Rb2Al2Sb2O7 (space group P-3m1, #164), neutral O vacancy (VO), oxygen-rich environment by r2SCAN+rVV10 => formation energy 5.04 eV
La9In4 (space group I4/m, #87) by r²SCAN => V/N 34.1 Å3/atom
ZrGeTe4 (space group Cmc21, #36) by HSE => calculated direct gap Eg^dir 0.77 eV
InS (space group I4/mmm, #139) by r²SCAN => calculated density 5.46 g/cm³, E_compound − E_competing phases 44 meV/atom, cohesion energy 3.33 eV atom⁻¹ [experimental value: InS (Pnnm): density = 5.18 g/cm³]
orthorhombic Y2Mo3O12 (space group Pbcn, #60), Ca on the Y site (CaY) by r2SCAN, against HSE06's band edges => acceptor level above the VBM 1.36 eV, deepest defect transition level, from the nearer of the VBM and CBM 1.36 eV
Fe17O18 (space group P-1, #2) by r2SCAN+U => bulk modulus B0 166 GPa
AgZn2InTe4 (space group I-42m, #121) by HSE => calculated direct gap Eg^dir 1.53 eV
M'-GdTaO4 by HSE => formation energy from the elements -3.35 eV atom⁻¹